| Crystal | Space group | Case | Method | Remark | Result |
|---|---|---|---|---|---|
| ZrNi4Ag | F-43m | - | optB86b-vdW+SOC | - | near-Fermi-level density of states (DOS, window half-width ≈ 0.4 eV) 0.767 states/eV per atom |
| Hf4FeCu3 | Pmmm | Cd substituting for Cu (next to 4 Cu, 2 Fe and 8 Hf), 1 in 12 | MS1 | doubtful: the cells may differ in a second way, such as a distortion that only some of them made, so their differences needn't come from the stated change | near-Fermi-level density of states (DOS, window half-width ≈ 0.4 eV) 0.720 states/eV per atom |
| orthorhombic Y₅SbBi₄ | Immm, #71 | - | DFT-HSE06 | - | near-Fermi-level density of states (DOS, window half-width ≈ 0.4 eV) 0.109 states/eV per atom |
| triclinic Zr₄CN₃ | P1̄, #2 | - | r²SCAN+rVV10 | - | near-Fermi-level density of states (DOS, window half-width ≈ 0.4 eV) 0.282 states/eV per atom |
| rhombohedral Ti₃WRu₄ | R3̄m, #166 | neutral ruthenium monovacancy (V_Ru) (next to 7 Ti and 1 W), 32-atom cell | r²SCAN+SOC | - | near-Fermi-level density of states (DOS, window half-width ≈ 0.4 eV) 0.746 states/eV per atom |
| Sc2LiGa2 | P4/mbm | - | DFT-PBEsol | - | near-Fermi-level density of states (DOS, window half-width ≈ 0.4 eV) 0.730 states/eV per atom |
| orthorhombic TiAg₄Al | Cmmm, #65 | - | LAK | - | near-Fermi-level density of states (DOS, window half-width ≈ 0.4 eV) 0.433 states/eV per atom |
| hexagonal Y₆AlTe₂ | P6̄2m, #189 | - | HISS | - | near-Fermi-level density of states (DOS, window half-width ≈ 0.4 eV) 0.937 states/eV per atom |
| tetragonal IrIn₆ | P4/mmm, #123 | - | DFT-HSE06 | - | near-Fermi-level density of states (DOS, window half-width ≈ 0.4 eV) 0.389 states/eV per atom |
| Ti2SnN | P63/mmc | - | DFT-HSE06 | - | near-Fermi-level density of states (DOS, window half-width ≈ 0.4 eV) 0.502 states/eV per atom |
| Mn5Si3-type Zr5Si3 | P63/mcm | Ru substituting for Zr (8-fold site), 10% Ru | OFR2 | - | near-Fermi-level density of states (DOS, window half-width ≈ 0.4 eV) 0.576 states/eV per atom |
| orthorhombic La₂PdAs | Cmcm, #63 | neutral palladium monovacancy (V_Pd), 32-atom cell | DFT-PBEsol | - | near-Fermi-level density of states (DOS, window half-width ≈ 0.4 eV) 0.617 states/eV per atom |
| Nb2VAu2 | I4/mmm | neutral Nb-on-Au antisite, 25-atom cell | AM05 | - | near-Fermi-level density of states (DOS, window half-width ≈ 0.4 eV) 0.836 states/eV per atom |
| tetragonal La₃Al₂ | P4/mbm, #127 | calcium substituting for lanthanum (Ca_La) (6-fold site), 1 in 18 | DFT-r2SCAN | - | near-Fermi-level density of states (DOS, window half-width ≈ 0.4 eV) 1.103 states/eV per atom |
| tetragonal La₃Zn₂Ga | P4/mmm, #123 | lithium substituting for zinc (Li_Zn), 1 in 8 | DFT-r2SCAN | - | near-Fermi-level density of states (DOS, window half-width ≈ 0.4 eV) 0.866 states/eV per atom |
| Pd2In | Pnma | Au substituting for Pd (site 1 of 2), 1 in 16 | r²SCAN+rVV10 | - | near-Fermi-level density of states (DOS, window half-width ≈ 0.4 eV) 0.349 states/eV per atom |
| hexagonal HfO | P6̄2m, #189 | - | SOGGA11 | - | near-Fermi-level density of states (DOS, window half-width ≈ 0.4 eV) 0.047 states/eV per atom |
| TiNiAl5 | Cm | - | DFT (LDA) | - | near-Fermi-level density of states (DOS, window half-width ≈ 0.4 eV) 0.534 states/eV per atom |
| monoclinic La₄As₃Se | P2/c, #13 | neutral lanthanum monovacancy (V_La) (next to 4 As and 2 Se), 32-atom cell | DFT-HSE06 | - | near-Fermi-level density of states (DOS, window half-width ≈ 0.4 eV) 0.132 states/eV per atom |
| Cr6GaGe | Pm-3 | Pb substituting for Ga, 1 in 4 | optB86b-vdW | - | near-Fermi-level density of states (DOS, window half-width ≈ 0.4 eV) 0.776 states/eV per atom |
| monoclinic MgIrP | P2₁/c, #14 | platinum substituting for iridium (Pt_Ir), 12.5% Pt | mBEEF | - | near-Fermi-level density of states (DOS, window half-width ≈ 0.4 eV) 0.218 states/eV per atom |
| tetragonal Ca₂Ir₃ZnGa₄ | P4̄m2, #115 | neutral carbon in an interstitial position (Cᵢ), 30-atom cell | DFT (LDA) | - | near-Fermi-level density of states (DOS, window half-width ≈ 0.4 eV) 0.453 states/eV per atom |
| HfPd2In | P4/mmm | Pb substituting for In, under +1.6% of biaxial strain in the (001) plane (on the ordered crystal's own axes), 1 in 8 | DFT-HSE06 | - | near-Fermi-level density of states (DOS, window half-width ≈ 0.4 eV) 0.358 states/eV per atom |
| Ba2Hg | I4/mmm | Ga substituting for Hg, 1 in 9 | N12 | - | near-Fermi-level density of states (DOS, window half-width ≈ 0.4 eV) 0.973 states/eV per atom |
| trigonal TiIrSi | P31m, #157 | tungsten substituting for titanium (W_Ti), 1 in 9 | DFT (LDA) | - | near-Fermi-level density of states (DOS, window half-width ≈ 0.4 eV) 0.647 states/eV per atom |
| Ca4HfNb3N8 | R-3m | neutral H interstitial, 32-atom cell | HISS | - | near-Fermi-level density of states (DOS, window half-width ≈ 0.4 eV) 0.198 states/eV per atom |
| MgSc2In | Cmcm | - | DFT-r2SCAN | - | near-Fermi-level density of states (DOS, window half-width ≈ 0.4 eV) 0.722 states/eV per atom |
| hexagonal Co₃Si | P6₃/mmc, #194 | - | optB88-vdW | - | near-Fermi-level density of states (DOS, window half-width ≈ 0.4 eV) 1.295 states/eV per atom |
| hexagonal Ti₂InN | P6₃/mmc, #194 | gallium substituting for indium (Ga_In), 1 in 8 | DFT (LDA) | - | near-Fermi-level density of states (DOS, window half-width ≈ 0.4 eV) 0.515 states/eV per atom |
| monoclinic Mg₃Cu₈In | Cm, #8 | manganese substituting for copper (Mn_Cu) (site 1 of 4), 1 in 24 | DFT-r2SCAN | - | near-Fermi-level density of states (DOS, window half-width ≈ 0.4 eV) 0.388 states/eV per atom; spin polarization P close to the Fermi level -1.55 %; largest atomic spin magnetic moment 3.900 μB |
| orthorhombic ZrTaW₁₄ | Cmmm, #65 | neutral tungsten monovacancy (V_W) (site 2 of 6), 32-atom cell | DFT-HSE06 | - | near-Fermi-level density of states (DOS, window half-width ≈ 0.4 eV) 0.408 states/eV per atom |
| orthorhombic Ti₅Ge₃ | Fmmm, #69 | - | HSE03 | - | near-Fermi-level density of states (DOS, window half-width ≈ 0.4 eV) 0.834 states/eV per atom |